Calculated properties

Q: What does DFT-r2SCAN give for an O atom (neighbours Zn at 1.89 Å (which has 4 O), In at 2.09 Å (5 O), In at 2.12 Å (5 O); 2.6 Å from the defect) at interstitial H (charge -1; as H on metal; nearest metals In at 1.9 Å, In at 2.0 Å, Zn at 2.7 Å, Ga at 2.9 Å and In at 3.4 Å) in amorphous In-Ga-Zn-O (In:Ga:Zn = 3:1:1) (remark: such values missed their lab check; a learned potential made the glass; usually not the lowest form at this charge)?
A: The quadrupole coupling C_Q of ¹⁷O is 3.66 MHz and the field-gradient asymmetry η is 0.85.